Calculated properties

HSE12s gives the (0 1 0) surface of ordered AlAs₀.₄Sb₀.₆ (Cm, monoclinic) (thickness t = 4.2 Å) (remark: doubtful: it includes the strain energy of another functional's geometry) a specific surface energy of 0.56 J/m2. optB88-vdW predicts that the (0 0 1) surface of Ti₄C₂O (C2/m, monoclinic) (thickness t = 4.6 Å) (remark: doubtful: it includes the strain energy of another functional's geometry) has a specific surface energy of 2.35 J/m2. DFT (r2SCAN) predicts that the (101̄1) surface of PdCo₄ (R3̄m, rhombohedral) (thickness t = 8.8 Å) has a specific surface energy of 2.13 J/m2. vdW-DF2 predicts that the (11-20) surface of Ru2NiCu5 (P3m1) (6.4 Å film) (remark: doubtful: it includes the strain energy of another functional's geometry) has a specific surface energy of 1.54 J/m2. DFT (PBEsol) gives the (0 1 0) surface of Au₃LaAs₂ (P1̄, triclinic) (thickness t = 14.1 Å) a specific surface energy of 0.53 J/m2. BEEF-vdW predicts that the (100) surface of RhPt2Cu8 (C2/m) (12.7 Å film) (remark: doubtful: it includes the strain energy of another functional's geometry) has a specific surface energy of 1.78 J/m2. DFT (r2SCAN) predicts that the (100) surface of CoPtNi2 (I4/mmm) (5.4 Å film) (remark: doubtful: it includes the strain energy of another functional's geometry) has a specific surface energy of 2.29 J/m2. MS0 predicts that the (112̄0) surface of Ga₃InP₃As (R3m, rhombohedral) (thickness t = 9.9 Å) (remark: doubtful: it includes the strain energy of another functional's geometry) has a specific surface energy of 0.65 J/m2.